Computed values

When the etch step (*Si)(*SiH)SiF2 + H2O2(g) → (*Si)SiF2(OH) + *SiH(OH) (H2O2 breaking the Si-Si chain bond; once the site has reacted with 1 HF) on Si(110) surface with each topmost Si atom bonded to one H atom (lateral cell size: 1.25 nm²) is calculated with r²SCAN+rVV10, the change in the cell's outward dipole (after the step, with any gaseous product gone, from the surface before the step) is 0.13 e Å. We ran r²SCAN+rVV10 on the etch step (*O)3Si(NH2) + H2O(g) → (*O)3Si(OH) + NH3(g) (H2O replacing NH2) on hydroxylated (101) face of α-cristobalite (SiO2) bearing 4.9 Q³ silanols per nm² (lateral cell size: 1.63 nm²) and found that its change in the cell's outward dipole (after the step, with any gaseous product gone, from the surface before the step) is -0.05 e Å. We ran r²SCAN+rVV10 on the etch step (*N)2(*NH)SiCl + HCl(g) → (*N)2SiCl2···*NH2 (HCl adding across the Si-N back bond (to *NH)) on β-Si3N4(0001) with 6.0 Cl and 6.0 NH per nm² (1.50 nm² cell) and found that its change in the cell's outward dipole (at the transition state, from the surface before the step) is -0.46 e Å and its change in the cell's outward dipole (with the products adsorbed, from the surface before the step) is -0.26 e Å. When the etch step (*Ge)2(*SiCl)GeCl + HCl(g) → (*Ge)2GeCl2 + *SiHCl (HCl breaking the Ge-Si dimer bond) on (2×1)-reconstructed Si0.5Ge0.5(100) surface with each dimer atom terminated by one chlorine atom (scission of the 2.47 Å bond at the Ge center initially coordinated by one Cl (2.16 Å), two Ge (2.44, 2.45 Å) and one Si (2.47 Å), 1.22 nm² cell) is calculated with r²SCAN+rVV10 (remark: one random arrangement of the alloy), the change in the cell's outward dipole (at the transition state, from the surface before the step) is -0.14 e Å, the Hirshfeld charge of the reacting Si atom (at the transition state) is 0.17 e, the Hirshfeld charge of the reacting Ge atom (at the transition state) is 0.19 e, the Hirshfeld charge of the reacting Cl atom (at the transition state) is -0.21 e, the Hirshfeld charge of the reacting H atom (at the transition state) is -0.05 e and the change in the cell's outward dipole (with the products adsorbed, from the surface before the step) is -0.01 e Å. We ran r²SCAN+rVV10 on the etch step (*Ge)2GeF2 + HF(g) + NH3(g) → (*Ge)GeF3 + *GeH + NH3(g) (HF breaking the Ge-Ge back bond, with NH3 as the proton's relay; once the site has reacted with 1 HF) on Ge(111) surface with each topmost Ge atom bonded to one H atom (lateral cell size: 1.25 nm²) and found that its change in the cell's outward dipole (after the step, with any gaseous product gone, from the surface before the step) is -0.17 e Å.